First-principles data

At the Boltzmann equation in r2SCAN level, BeAlSiO3N (P21/m) (temperature: 300, grain: 20) shows a BTE-calculated mean phonon thermal conductivity κ_ph at 300 K using the r²SCAN functional of 78.66 W m⁻¹ K⁻¹, a smallest principal value of the lattice thermal conductivity tensor at 300 K from the Boltzmann transport equation with r²SCAN of 52.49 W m⁻¹ K⁻¹, a max/min LTC anisotropy at 300 K (DFT-r2SCAN + BTE) of 2.41, an average phonon linewidth-to-frequency ratio at 300 K from the Boltzmann transport equation with r2SCAN of 0.40 %, a coherence fraction κ_C/(κ_P + κ_C) at 300 K from r2SCAN BTE calculations of 0.00 % and a r2SCAN orientationally averaged lattice thermal conductivity κ_lat for 20 nm grains at 300 K of 17.4 W m⁻¹ K⁻¹.
At the r2SCAN's bands fitted to HSE06's (with spin-orbit coupling) level, AgHgInSe3 (#20) (temperature: 600, bands: hse06, carriers: electrons, doping: 19) shows an E_CBM − E_VBM of the bands used (HSE06+SOC) of 1.25 eV.